Within r²SCAN+U, bismuth tungstate in Fmm2, No. 42 is found to have a net magnetic moment of 0.00 μB per atom. Within r2SCAN meta-GGA, Rb3Mo2O6F3 in Cm, No. 8 is found to have a net magnetic moment of 0.00 μB per atom. LiSr4N2F3 in C2/m was studied in r2SCAN meta-GGA, where its net magnetic moment equals 0.00 μB per atom. Within r2SCAN meta-GGA, Sr3WN4 in P-421c, No. 114 is found to have a net magnetic moment of 0.00 μB per atom. VGeAs in P4/nmm, No. 129 was studied in r2SCAN meta-GGA, where its net magnetic moment equals 0.00 μB per atom. Cr3Mn2ZnSi9 in C2, No. 5 was studied in r2SCAN meta-GGA, where its net magnetic moment equals 0.00 μB per atom. Within r2SCAN meta-GGA, ThMgAsN in P4/nmm, No. 129 is found to have a net magnetic moment of 0.00 μB per atom. Within r2SCAN meta-GGA, manganese disulfide in Pnnm, No. 58 is found to have a net magnetic moment of 0.00 μB per atom. Within r²SCAN+rVV10, CaCu5-type LaCu5 in P6/mmm, No. 191 is found to have a net magnetic moment of 0.00 μB per atom. Within DFT (PBEsol), ScCuH in P4/nmm, No. 129 is found to have a net magnetic moment of 0.00 μB per atom. Within r2SCAN meta-GGA, CaIn7Sn in Cm is found to have a net magnetic moment of 0.00 μB per atom. Within r2SCAN meta-GGA, TiWRe2 in Fm-3m, No. 225 is found to have a net magnetic moment of 0.00 μB per atom. GeSb2Se4 in R-3m was studied in r2SCAN meta-GGA, where its net magnetic moment equals 0.00 μB per atom. CoAlSi in F-43m, No. 216 was studied in DFT (PBE), where its net magnetic moment equals 0.00 μB per atom. Within HSE06 hybrid DFT, LiInO2 in I41/amd is found to have a net magnetic moment of 0.00 μB per atom. Within DFT-LDA, Li2IrZn in F-43m, No. 216 is found to have a net magnetic moment of 0.00 μB per atom.